Computed values

| Crystal | Case | Theory | Remark | Result |
|---|---|---|---|---|
| α-cristobalite SiO2(101) with 4.9 single silanols per nm² | reaction O-HfBr3* + H2O → O-HfBr2(OH)* + HBr (co-reactant's ligand exchange; following O-H* + HfBr4 → O-HfBr3* + HBr; the grafted Hf is bonded to one O and one OH of the surface), 1.63 nm² cell | transition-state theory on ωB97M-V//r2SCAN+rVV10 | r2SCAN+rVV10 missed its lab check on barriers; the products lie above the transition state | log10 k (s⁻¹) for barrier crossing from the adsorbed state, 400 °C 7.1 |
| otherwise clean Si0.5Ge0.5(001)-(2×1) strained to the Si lattice constant (−2.0%) | reaction Cl* + H* → HCl(g) (recombinative desorption) at the two atoms of one dimer (Ge-Cl and Ge-H), 2.36 nm² surface cell | transition-state theory on r2SCAN+rVV10 | this method missed its lab check on barriers; one random arrangement of the alloy; the products lie above the transition state; the reference surface relaxed to a lower form | log₁₀ of the first-order rate constant for barrier crossing at 400 °C, in s⁻¹ 0.8; log₁₀ of the first-order rate constant for barrier crossing at 600 °C, in s⁻¹ 3.6; log₁₀ of the first-order rate constant for barrier crossing at 800 °C, in s⁻¹ 5.4; log₁₀ of the first-order rate constant for barrier crossing at 1000 °C, in s⁻¹ 6.7 |
| otherwise H-passivated Si(110) surface | reaction AsH2* + H* → AsH* + H2(g) (elimination from an adsorbed fragment; the group's H leaves with the other site's H) at two bonded surface atoms (Si-AsH2 and Si-H), 1.25 nm² supercell | transition-state theory on RPBE//r2SCAN+rVV10 | not checked against measurements; a spin crossing wasn't calculated | base-10 logarithm of the rate constant in s⁻¹ for crossing the activation barrier at 400 °C -0.2; base-10 logarithm of the rate constant in s⁻¹ for crossing the activation barrier at 600 °C 3.1; base-10 logarithm of the rate constant in s⁻¹ for crossing the activation barrier at 800 °C 5.2; base-10 logarithm of the rate constant in s⁻¹ for crossing the activation barrier at 1000 °C 6.6 |